Cd3 Fe1 Ir4 in P4/mmm, tetragonal by MACE-MPA-0 (machine-learned potential) => c11 276.4 GPa, c12 79.14 GPa, c13 175.2 GPa, c33 172.8 GPa, c44 103.2 GPa